amorphous indium-gallium oxide (1:5 In:Ga), O atom (bonded to 3 Ga; 2.67 Å from the defect) at an O vacancy holding two H (charge 0; as two H on metals; the missing O was bonded to 3 Ga; nearest metals Ga at 1.9 Å, Ga at 2.0 Å, Ga at 2.1 Å, Ga at 3.7 Å and Ga at 3.9 Å) | HSE06 on r²SCAN geometries (remark: such values missed their lab check; a learned potential made the glass) | ¹⁷O quadrupolar coupling constant C_Q: 5.79 MHz